## corundum-type gallium(III) oxide
G0W0 from r2SCAN (with r2SCAN's spin-orbit coupling added) results
computed minimum direct band gap (G0W0+SOC): 5.49 eV
computed minimum direct gap minus fundamental gap from G0W0 with spin-orbit coupling: 0.26 eV

## Na2ZnV2O7 (P-421m)
G0W0 from r2SCAN (with r2SCAN's spin-orbit coupling added) results
computed minimum direct band gap (G0W0+SOC): 6.03 eV
computed minimum direct gap minus fundamental gap from G0W0 with spin-orbit coupling: 0.00 eV

## tetragonal ZnCd2Hg2Se5 (I-4m2, tetragonal)
G0W0 from r2SCAN (with r2SCAN's spin-orbit coupling added) results
computed minimum direct band gap (G0W0+SOC): 0.63 eV
computed minimum direct gap minus fundamental gap from G0W0 with spin-orbit coupling: 0.00 eV

## PbCN2 (Pnma)
G0W0 from r2SCAN (with r2SCAN's spin-orbit coupling added) results
computed minimum direct band gap (G0W0+SOC): 3.10 eV
computed minimum direct gap minus fundamental gap from G0W0 with spin-orbit coupling: 0.30 eV

## monoclinic Rb2SHBr (P2_1/m, monoclinic)
G0W0 from r2SCAN (with r2SCAN's spin-orbit coupling added) results
computed minimum direct band gap (G0W0+SOC): 6.17 eV
computed minimum direct gap minus fundamental gap from G0W0 with spin-orbit coupling: 0.00 eV

## orthorhombic HgRb2Te2 (Ibam, orthorhombic)
G0W0 from r2SCAN (with r2SCAN's spin-orbit coupling added) results
computed minimum direct band gap (G0W0+SOC): 2.45 eV
computed minimum direct gap minus fundamental gap from G0W0 with spin-orbit coupling: 0.12 eV

## triclinic S12A7 (P1, triclinic)
G0W0 from r2SCAN (with r2SCAN's spin-orbit coupling added) results
computed minimum direct band gap (G0W0+SOC): 5.04 eV
computed minimum direct gap minus fundamental gap from G0W0 with spin-orbit coupling: 0.00 eV

## monoclinic scandium tantalate (C2/m, monoclinic)
G0W0 from r2SCAN (with r2SCAN's spin-orbit coupling added) results
computed minimum direct band gap (G0W0+SOC): 6.38 eV
computed minimum direct gap minus fundamental gap from G0W0 with spin-orbit coupling: 0.00 eV

## BiSb3Se6 (P21/m)
G0W0 from r2SCAN (with r2SCAN's spin-orbit coupling added) results
computed minimum direct band gap (G0W0+SOC): 0.87 eV
computed minimum direct gap minus fundamental gap from G0W0 with spin-orbit coupling: 0.21 eV

## orthorhombic InSbSe3 (Pnma, orthorhombic)
G0W0 from r2SCAN (with r2SCAN's spin-orbit coupling added) results
computed minimum direct band gap (G0W0+SOC): 1.73 eV
computed minimum direct gap minus fundamental gap from G0W0 with spin-orbit coupling: 0.19 eV

## monoclinic MgNa2SiO4 (Pc, monoclinic)
G0W0 from r2SCAN results
computed minimum direct band gap (G0W0+SOC): 7.52 eV
computed minimum direct gap minus fundamental gap from G0W0 with spin-orbit coupling: 0.12 eV

## tetragonal Sr8As5Br (I-4, tetragonal)
G0W0 from r2SCAN (with r2SCAN's spin-orbit coupling added) results
computed minimum direct band gap (G0W0+SOC): 2.18 eV
computed minimum direct gap minus fundamental gap from G0W0 with spin-orbit coupling: 0.00 eV

## hexagonal antiperovskite Ba3SbN (P6_3/mmc, hexagonal)
G0W0 from r2SCAN (with r2SCAN's spin-orbit coupling added) results
computed minimum direct band gap (G0W0+SOC): 1.41 eV
computed minimum direct gap minus fundamental gap from G0W0 with spin-orbit coupling: 0.00 eV

## triclinic La4Se7S (P1, triclinic)
G0W0 from r2SCAN (with r2SCAN's spin-orbit coupling added) results
computed minimum direct band gap (G0W0+SOC): 1.54 eV
computed minimum direct gap minus fundamental gap from G0W0 with spin-orbit coupling: 0.77 eV

## cubic ZnMg3S4 (P-43m, cubic)
G0W0 from r2SCAN (with r2SCAN's spin-orbit coupling added) results
computed minimum direct band gap (G0W0+SOC): 4.91 eV
computed minimum direct gap minus fundamental gap from G0W0 with spin-orbit coupling: 0.00 eV

## triclinic MoNb2O8 (P1, triclinic)
G0W0 from r2SCAN (with r2SCAN's spin-orbit coupling added) results
computed minimum direct band gap (G0W0+SOC): 4.14 eV
computed minimum direct gap minus fundamental gap from G0W0 with spin-orbit coupling: 0.52 eV

## tetragonal HfBa2S4 (I4/mmm, tetragonal)
G0W0 from r2SCAN (with r2SCAN's spin-orbit coupling added) results
computed minimum direct band gap (G0W0+SOC): 2.20 eV
computed minimum direct gap minus fundamental gap from G0W0 with spin-orbit coupling: 0.12 eV

## monoclinic AlCsTe3 (P2_1/c, monoclinic)
G0W0 from r2SCAN (with r2SCAN's spin-orbit coupling added) results
computed minimum direct band gap (G0W0+SOC): 2.72 eV
computed minimum direct gap minus fundamental gap from G0W0 with spin-orbit coupling: 0.12 eV

## Rb4In2S5 (P-1)
G0W0 from r2SCAN (with r2SCAN's spin-orbit coupling added) results
computed minimum direct band gap (G0W0+SOC): 3.99 eV
computed minimum direct gap minus fundamental gap from G0W0 with spin-orbit coupling: 0.00 eV

## CdSiN2 (Pna21)
G0W0 from r2SCAN (with r2SCAN's spin-orbit coupling added) results
computed minimum direct band gap (G0W0+SOC): 3.59 eV
computed minimum direct gap minus fundamental gap from G0W0 with spin-orbit coupling: 0.56 eV

## wurtzite GaAs (P63mc)
G0W0 from r2SCAN (with r2SCAN's spin-orbit coupling added) results
computed minimum direct band gap (G0W0+SOC): 1.35 eV
computed minimum direct gap minus fundamental gap from G0W0 with spin-orbit coupling: 0.00 eV

## rhombohedral Ga4HgAs4Se (R3m, rhombohedral)
G0W0 from r2SCAN (with r2SCAN's spin-orbit coupling added) results
computed minimum direct band gap (G0W0+SOC): 0.88 eV
computed minimum direct gap minus fundamental gap from G0W0 with spin-orbit coupling: 0.00 eV

## ScSb3Te6 (P21/m)
G0W0 from r2SCAN (with r2SCAN's spin-orbit coupling added) results
computed minimum direct band gap (G0W0+SOC): 0.65 eV
computed minimum direct gap minus fundamental gap from G0W0 with spin-orbit coupling: 0.14 eV

## monoclinic wolframite scandium niobate
G0W0 from r2SCAN (with r2SCAN's spin-orbit coupling added) results
computed minimum direct band gap (G0W0+SOC): 5.52 eV
computed minimum direct gap minus fundamental gap from G0W0 with spin-orbit coupling: 0.04 eV